Relaxed structures from a DFT study of the Ga vacancy at the perfect basal screw dislocation in GaN (P63mc)

They can include metastable forms and reference structures, such as a clean host or a free molecule. Learned potentials proposed many of the starting structures, and made any amorphous part.

The defect in the dipole's cell (Ga287N288, charge +1), relaxed in r2SCAN with forces of up to 0.21 eV/Å left:
575
Lattice="16.6421 -15.5336 1.5917 16.5744 15.5336 -1.592 0 0 12.7345" pbc="T T T"
N 23.271 7.442 -0.739
Ga 10.376 8.064 -0.588
Ga 21.433 8.097 -0.557
N 21.418 4.897 -0.475
N 12.217 7.439 -0.454
N 21.44 10.045 -0.511
Ga 12.22 5.491 -0.414
Ga 17.729 5.517 -0.365
N 17.741 7.463 -0.429
Ga 15.899 8.092 -0.399
N 15.908 10.04 -0.378
Ga 12.226 10.656 -0.436
Ga 17.744 10.683 -0.392
N 15.898 4.867 -0.335
N 17.746 12.631 -0.305
Ga 15.91 13.265 -0.255
N 12.201 2.261 -0.201
N 17.699 2.279 -0.203
Ga 15.868 2.918 -0.184
Ga 17.712 0.33 0.042
N 15.898 -0.32 0.099
Ga 12.234 0.316 0.159
N 3.869 2.277 0.223
Ga 29.769 2.918 0.234
N 17.759 -2.904 0.301
Ga 15.92 -2.27 0.275
N 12.242 -2.919 0.37
Ga 21.487 -2.27 0.396
N 10.426 -0.324 0.363
N 26.005 2.231 0.379
Ga 10.412 -2.266 0.516
N 10.402 -5.499 0.634
Ga 7.61 2.904 0.572
N 7.613 4.852 0.63
Ga 26.049 5.491 0.604
Ga 23.317 -4.838 0.727
N 23.319 -2.875 0.752
Ga 24.204 8.094 0.836
Ga 6.702 -4.843 0.915
Ga 24.202 2.875 0.859
N 24.21 4.833 0.876
N 27.033 -5.525 1.009
N 6.692 -2.892 0.954
Ga 9.443 5.484 0.981
N 9.434 7.435 0.986
Ga 20.483 5.537 1.121
N 20.5 7.475 1.05
Ga 13.14 8.079 1.146
Ga 20.507 10.685 1.101
Ga 4.858 -2.267 1.176
Ga 27.057 -2.288 1.199
N 9.393 2.247 1.24
N 13.145 4.856 1.198
N 18.655 4.882 1.229
Ga 14.977 5.503 1.249
N 14.981 7.452 1.193
Ga 18.658 8.105 1.157
N 13.149 10.027 1.159
N 18.667 10.051 1.19
Ga 14.984 10.674 1.219
N 28.887 -2.932 1.278
Ga 6.646 0.354 1.324
N 20.447 2.295 1.258
N 14.99 12.622 1.322
Ga 18.664 13.27 1.297
N 4.842 -0.318 1.405
N 27.114 -0.348 1.438
N 14.959 2.27 1.425
Ga 13.126 2.909 1.382
Ga 18.613 2.935 1.358
N 32.564 -0.32 1.517
Ga 1.17 0.331 1.513
Ga 28.901 0.313 1.519
N 18.661 -0.314 1.641
Ga 20.455 0.357 1.562
Ga 14.982 0.321 1.675
N 15.024 -13.259 1.756
Ga 18.691 -12.607 1.771
N 13.164 -0.324 1.765
N 28.827 2.267 1.809
N 18.702 -10.657 1.924
Ga 15.021 -10.026 1.931
N 15.002 -2.911 1.883
Ga 13.165 -2.272 1.935
Ga 18.693 -2.268 1.875
Ga 9.444 0.319 1.947
Ga 4.799 2.93 1.855
N 13.183 -10.67 1.992
Ga 20.538 -10.015 2.013
N 15.008 -8.079 1.992
Ga 18.698 -7.434 2.013
N 18.702 -5.483 1.992
Ga 15.006 -4.859 1.98
N 20.539 -2.887 1.995
N 6.593 2.245 2.038
Ga 26.99 2.891 1.955
N 20.537 -8.066 2.109
Ga 13.168 -7.446 2.053
N 13.168 -5.5 2.06
Ga 20.542 -4.845 2.073
N 9.463 -2.903 2.149
N 9.463 -8.093 2.213
Ga 9.473 -4.851 2.238
N 26.99 4.843 2.157
Ga 6.664 5.49 2.212
Ga 24.24 -7.447 2.339
N 24.253 -5.489 2.336
Ga 24.305 -2.287 2.405
N 24.519 -0.417 2.359
N 23.271 7.449 2.445
N 7.635 -5.491 2.482
Ga 7.642 -2.251 2.535
N 23.166 2.317 2.498
Ga 23.27 5.5 2.481
Ga 26.105 -4.889 2.593
N 10.388 4.848 2.61
Ga 10.375 8.064 2.594
Ga 21.434 8.104 2.628
N 26.121 -2.958 2.738
N 21.419 4.907 2.708
N 12.216 7.441 2.731
N 21.44 10.051 2.674
Ga 12.222 10.659 2.747
N 3.926 -2.899 2.768
N 7.691 -0.311 2.757
Ga 10.374 2.904 2.83
Ga 21.353 2.977 2.808
Ga 12.22 5.492 2.77
Ga 17.729 5.517 2.82
N 17.739 7.463 2.756
Ga 15.897 8.094 2.786
N 15.904 10.043 2.808
Ga 17.74 10.687 2.793
Ga 29.797 -2.277 2.899
Ga 23.063 0.453 2.893
N 15.9 4.866 2.85
N 17.738 12.635 2.882
Ga 15.899 13.267 2.932
Ga 3.908 0.344 3.048
N 12.201 2.261 2.984
N 17.715 2.277 2.976
Ga 15.879 2.916 2.999
N 2.086 -0.315 3.082
N 29.817 -0.328 3.097
Ga 26.12 0.276 3.073
Ga 31.636 0.322 3.125
N 21.386 -0.304 3.22
Ga 17.738 0.327 3.221
N 17.774 -13.256 3.342
N 15.917 -0.318 3.275
Ga 12.234 0.316 3.343
Ga 15.948 -12.614 3.357
N 3.867 2.278 3.409
Ga 29.774 2.915 3.397
N 15.944 -10.665 3.509
Ga 17.78 -10.021 3.521
N 17.766 -2.901 3.476
Ga 15.925 -2.269 3.455
N 10.427 -0.322 3.547
N 21.465 -10.654 3.606
Ga 12.253 -10.034 3.602
N 17.773 -8.072 3.596
Ga 15.933 -7.44 3.582
N 15.933 -5.491 3.574
Ga 17.771 -4.852 3.57
N 12.243 -2.918 3.554
Ga 21.484 -2.267 3.591
N 26.028 2.244 3.552
N 12.238 -8.085 3.652
Ga 21.468 -7.437 3.715
N 21.476 -5.482 3.688
Ga 12.244 -4.862 3.656
Ga 10.412 -2.264 3.699
Ga 10.402 -7.443 3.788
N 10.403 -5.495 3.816
Ga 7.609 2.906 3.756
N 7.612 4.855 3.814
Ga 26.059 5.503 3.775
N 23.303 -8.09 3.904
Ga 23.314 -4.841 3.907
N 23.307 -2.883 3.964
Ga 24.224 2.901 3.971
Ga 24.208 8.104 4.014
Ga 6.703 -4.838 4.098
N 6.692 -2.888 4.137
N 24.219 4.851 4.059
N 27.03 -5.524 4.197
Ga 9.444 5.481 4.165
N 9.435 7.433 4.17
N 20.5 7.479 4.235
Ga 20.482 5.541 4.303
Ga 13.138 8.083 4.33
Ga 18.657 8.106 4.341
N 13.143 10.033 4.345
Ga 20.507 10.687 4.284
Ga 4.858 -2.265 4.359
Ga 27.041 -2.291 4.376
N 9.392 2.248 4.424
N 20.464 2.293 4.448
N 13.146 4.856 4.382
N 18.659 4.879 4.413
Ga 14.978 5.502 4.433
N 14.979 7.452 4.378
N 18.668 10.051 4.372
Ga 14.979 10.677 4.404
N 28.875 -2.927 4.465
Ga 6.646 0.355 4.507
Ga 18.627 2.929 4.543
N 14.974 12.628 4.51
Ga 18.664 13.272 4.479
N 4.843 -0.317 4.588
N 27.089 -0.344 4.635
N 14.964 2.269 4.606
Ga 13.13 2.909 4.564
N 32.538 -0.317 4.708
Ga 1.153 0.33 4.7
Ga 28.887 0.309 4.703
N 18.663 -0.314 4.829
Ga 20.469 0.351 4.798
N 15.026 -13.261 4.932
N 13.17 -0.323 4.946
Ga 14.992 0.32 4.854
Ga 18.688 -12.609 4.957
N 28.86 2.263 4.981
Ga 4.799 2.93 5.039
N 18.699 -10.659 5.108
Ga 15.022 -10.028 5.111
N 15.005 -2.91 5.064
Ga 13.169 -2.271 5.117
Ga 18.687 -2.266 5.059
Ga 9.444 0.32 5.131
Ga 27.056 2.91 5.086
N 13.185 -10.671 5.169
Ga 20.535 -10.02 5.195
N 15.01 -8.079 5.174
Ga 13.172 -7.444 5.233
Ga 18.694 -7.437 5.196
N 13.171 -5.498 5.242
N 18.695 -5.487 5.174
Ga 15.009 -4.858 5.163
N 20.528 -2.897 5.174
N 6.593 2.246 5.222
N 20.533 -8.072 5.289
Ga 20.532 -4.852 5.253
N 9.463 -2.9 5.332
N 27.001 4.858 5.33
N 9.467 -8.083 5.395
Ga 9.475 -4.846 5.419
Ga 6.664 5.491 5.397
Ga 24.241 -7.461 5.516
N 24.253 -5.505 5.512
Ga 24.286 -2.251 5.597
Ga 23.259 5.536 5.646
N 23.273 7.467 5.626
N 7.637 -5.484 5.665
Ga 7.642 -2.25 5.719
N 23.193 2.329 5.675
Ga 26.097 -4.883 5.773
N 24.449 -0.412 5.833
N 10.387 4.849 5.794
Ga 10.374 8.063 5.775
Ga 21.429 8.108 5.815
N 26.1 -2.949 5.923
N 7.69 -0.31 5.941
N 21.427 4.915 5.89
N 12.214 7.442 5.913
N 17.742 7.46 5.94
N 21.439 10.052 5.858
Ga 12.216 10.668 5.932
N 3.926 -2.897 5.951
Ga 10.375 2.904 6.013
Ga 21.38 2.984 5.986
N 15.903 4.865 6.034
Ga 12.22 5.492 5.953
Ga 17.735 5.512 6.005
Ga 15.9 8.093 5.969
N 15.907 10.041 5.988
Ga 17.743 10.685 5.976
Ga 29.777 -2.274 6.088
N 17.741 12.633 6.063
Ga 15.905 13.267 6.111
Ga 3.908 0.344 6.229
N 12.201 2.261 6.165
N 17.718 2.273 6.156
Ga 15.883 2.914 6.181
N 2.086 -0.314 6.26
N 29.765 -0.323 6.309
Ga 26.109 0.283 6.258
Ga 31.606 0.321 6.32
N 21.366 -0.321 6.424
Ga 17.743 0.322 6.41
N 17.765 -13.257 6.528
Ga 15.935 -12.619 6.544
N 15.916 -0.319 6.458
Ga 12.236 0.316 6.524
Ga 23.061 0.526 6.507
Ga 15.925 -2.268 6.639
N 3.866 2.279 6.591
Ga 29.757 2.909 6.599
N 15.938 -10.669 6.694
Ga 17.775 -10.024 6.705
N 12.245 -2.916 6.736
N 17.763 -2.904 6.66
N 10.427 -0.322 6.73
N 26.139 2.259 6.695
N 21.464 -10.652 6.79
Ga 12.267 -10.027 6.781
N 12.243 -8.08 6.834
N 17.77 -8.075 6.78
Ga 15.931 -7.441 6.766
N 15.931 -5.493 6.758
Ga 12.247 -4.859 6.839
Ga 17.769 -4.853 6.756
Ga 21.445 -2.265 6.775
Ga 24.463 3.076 6.812
Ga 21.457 -7.453 6.898
N 21.456 -5.501 6.87
Ga 10.413 -2.264 6.883
Ga 7.61 2.906 6.939
Ga 10.409 -7.431 6.965
N 10.405 -5.488 6.998
N 7.612 4.856 6.998
Ga 26.107 5.545 6.961
N 23.302 -8.084 7.09
Ga 23.287 -4.906 7.066
N 23.274 -2.93 7.127
N 24.246 4.893 7.224
Ga 24.207 8.099 7.206
Ga 6.703 -4.839 7.283
N 6.693 -2.889 7.321
Ga 9.443 5.484 7.349
N 27.024 -5.518 7.378
N 9.432 7.441 7.353
N 20.504 7.465 7.423
Ga 4.859 -2.265 7.542
Ga 20.494 5.524 7.493
Ga 13.139 8.083 7.511
Ga 18.661 8.101 7.525
N 13.146 10.033 7.521
Ga 20.508 10.687 7.47
Ga 27.005 -2.27 7.559
N 9.393 2.248 7.607
N 20.476 2.256 7.614
N 13.145 4.856 7.564
N 18.667 4.868 7.598
Ga 14.978 5.502 7.614
N 14.979 7.452 7.559
N 18.67 10.047 7.555
Ga 14.984 10.675 7.585
N 28.841 -2.91 7.657
Ga 6.646 0.355 7.689
Ga 13.128 2.909 7.746
Ga 18.633 2.913 7.72
N 14.985 12.624 7.687
Ga 18.666 13.271 7.661
N 4.843 -0.317 7.769
N 14.961 2.268 7.786
N 26.958 -0.318 7.913
N 32.551 -0.318 7.877
Ga 1.161 0.331 7.877
Ga 28.832 0.313 7.931
N 18.65 -0.317 8.021
Ga 14.986 0.318 8.034
Ga 20.501 0.289 8.047
N 15.011 -13.263 8.125
Ga 18.686 -12.61 8.14
N 13.166 -0.324 8.129
N 15.004 -2.911 8.247
Ga 18.683 -2.267 8.247
N 28.821 2.265 8.192
Ga 4.799 2.93 8.223
N 18.697 -10.661 8.292
Ga 15.019 -10.03 8.297
Ga 15.008 -4.858 8.347
Ga 13.168 -2.271 8.301
Ga 9.444 0.319 8.314
Ga 27.007 2.917 8.338
N 13.178 -10.675 8.358
Ga 20.534 -10.023 8.381
N 15.008 -8.081 8.359
Ga 13.171 -7.443 8.42
Ga 18.691 -7.439 8.38
N 13.169 -5.497 8.427
N 18.692 -5.492 8.36
Ga 20.529 -4.853 8.445
N 20.518 -2.911 8.358
N 23.658 1.207 8.4
N 6.593 2.246 8.405
N 20.53 -8.076 8.477
N 9.463 -2.902 8.516
N 26.993 4.857 8.526
N 9.477 -8.063 8.577
Ga 9.475 -4.849 8.605
Ga 6.664 5.491 8.582
Ga 24.237 -7.455 8.708
N 24.241 -5.476 8.71
Ga 24.216 -2.65 8.757
N 23.274 7.43 8.81
N 7.636 -5.489 8.851
Ga 7.643 -2.251 8.903
Ga 23.275 5.484 8.861
Ga 26.111 -4.914 8.966
N 10.387 4.849 8.976
Ga 10.375 8.063 8.964
Ga 21.437 8.099 8.996
N 21.442 10.045 9.04
N 3.928 -2.899 9.134
N 26.069 -2.923 9.11
N 7.69 -0.31 9.124
N 23.181 2.128 9.076
N 21.441 4.847 9.074
Ga 12.22 5.492 9.135
N 12.216 7.443 9.095
N 17.741 7.457 9.12
Ga 12.229 10.66 9.116
Ga 10.375 2.904 9.196
Ga 21.286 2.912 9.192
N 15.9 4.864 9.215
Ga 17.731 5.51 9.183
Ga 15.899 8.091 9.151
N 15.908 10.039 9.171
Ga 17.745 10.683 9.159
N 17.745 12.631 9.245
Ga 29.794 -2.272 9.266
N 12.201 2.26 9.348
N 17.711 2.273 9.338
Ga 15.91 13.267 9.293
N 2.088 -0.314 9.44
Ga 3.91 0.344 9.412
Ga 15.877 2.914 9.361
N 29.816 -0.324 9.462
Ga 31.636 0.325 9.487
N 15.899 -0.321 9.643
N 21.402 -0.331 9.635
Ga 17.719 0.319 9.585
Ga 26.109 0.373 9.606
N 17.766 -13.257 9.711
Ga 15.937 -12.616 9.727
Ga 12.234 0.315 9.708
N 17.759 -2.907 9.848
Ga 15.922 -2.271 9.824
N 3.867 2.278 9.775
Ga 29.762 2.917 9.785
N 15.938 -10.667 9.878
Ga 17.776 -10.023 9.889
N 15.929 -5.494 9.942
Ga 17.767 -4.855 9.94
N 12.243 -2.917 9.92
N 10.426 -0.323 9.913
N 21.464 -10.653 9.976
Ga 12.265 -10.03 9.973
N 12.241 -8.083 10.02
N 17.77 -8.075 9.967
Ga 15.931 -7.442 9.951
Ga 12.246 -4.861 10.024
Ga 21.441 -2.208 9.953
N 26.033 2.28 9.952
Ga 21.456 -7.452 10.085
N 21.455 -5.502 10.061
Ga 10.412 -2.265 10.067
Ga 7.61 2.905 10.122
Ga 10.407 -7.435 10.165
N 10.405 -5.492 10.187
N 7.613 4.855 10.181
Ga 26.06 5.494 10.154
N 23.301 -8.085 10.275
Ga 23.279 -4.899 10.312
N 23.263 -2.919 10.34
N 24.215 4.831 10.426
Ga 24.205 8.089 10.388
Ga 6.704 -4.84 10.467
N 6.693 -2.89 10.505
Ga 24.269 2.899 10.515
Ga 9.445 5.481 10.533
N 9.437 7.434 10.537
N 27.031 -5.517 10.562
N 20.504 7.46 10.597
Ga 4.859 -2.266 10.726
N 13.145 4.856 10.747
Ga 20.49 5.52 10.671
N 14.981 7.45 10.743
Ga 13.141 8.079 10.696
Ga 18.661 8.098 10.705
N 13.151 10.027 10.707
N 18.671 10.045 10.738
Ga 20.509 10.684 10.652
N 28.878 -2.929 10.828
Ga 27.059 -2.264 10.767
N 9.393 2.248 10.79
N 20.424 2.284 10.828
N 18.656 4.878 10.778
Ga 14.977 5.502 10.797
Ga 14.987 10.673 10.769
Ga 18.667 13.27 10.845
Ga 6.647 0.355 10.873
Ga 13.127 2.909 10.93
Ga 18.597 2.931 10.915
N 14.995 12.621 10.87
N 4.843 -0.317 10.953
N 27.158 -0.336 11.032
N 14.96 2.269 10.971
N 32.559 -0.317 11.059
Ga 1.167 0.332 11.06
Ga 20.419 0.317 11.089
Ga 28.935 0.323 11.091
N 18.613 -0.32 11.214
Ga 14.982 0.319 11.221
N 15.015 -13.259 11.307
Ga 18.688 -12.608 11.322
N 13.163 -0.324 11.315
N 15.002 -2.911 11.434
Ga 18.682 -2.27 11.432
N 28.837 2.273 11.373
Ga 4.8 2.93 11.406
N 13.181 -10.671 11.544
N 18.699 -10.659 11.476
Ga 15.021 -10.028 11.482
N 15.008 -8.08 11.544
N 18.692 -5.489 11.545
Ga 15.007 -4.859 11.532
Ga 13.166 -2.272 11.486
Ga 9.444 0.319 11.498
Ga 20.535 -10.02 11.567
Ga 13.17 -7.445 11.606
Ga 18.693 -7.437 11.565
N 13.169 -5.499 11.612
Ga 20.528 -4.845 11.631
N 20.521 -2.901 11.555
N 24.578 -0.403 11.646
N 6.594 2.244 11.588
Ga 27.013 2.903 11.555
N 20.532 -8.072 11.666
N 9.462 -2.904 11.701
N 26.99 4.848 11.716
N 9.466 -8.093 11.763
Ga 9.473 -4.85 11.791
Ga 6.664 5.489 11.766
Ga 24.242 -7.459 11.897
N 24.256 -5.502 11.895
Ga 24.313 -2.279 11.928
N 7.635 -5.495 12.032
Ga 23.266 5.495 12.046
Ga 26.104 -4.884 12.15
Ga 7.642 -2.251 12.087
Ga 23.036 0.422 12.116
N 23.172 2.317 12.062
N 10.387 4.848 12.161
N 26.121 -2.95 12.289
N 3.928 -2.901 12.317
N 7.69 -0.311 12.308
Ga 10.375 2.904 12.381
Ga 21.348 2.967 12.363
Ga 29.804 -2.277 12.451
N 2.09 -0.315 12.626
Ga 3.911 0.343 12.596
N 29.843 -0.329 12.655
Ga 26.094 0.266 12.653
Ga 31.653 0.325 12.679
N 21.421 -0.307 12.758
N 17.77 -13.256 12.894
Ga 15.942 -12.614 12.91
N 15.941 -10.665 13.061
Ga 17.778 -10.021 13.073
Ga 15.932 -7.441 13.135
N 15.93 -5.493 13.127
Ga 17.768 -4.853 13.125
N 21.466 -10.654 13.159
Ga 12.257 -10.032 13.158
N 12.238 -8.085 13.203
N 17.771 -8.072 13.151
N 21.479 -5.48 13.239
Ga 12.243 -4.864 13.208
Ga 10.4 -7.447 13.345
Ga 21.469 -7.435 13.268
N 23.303 -8.09 13.46
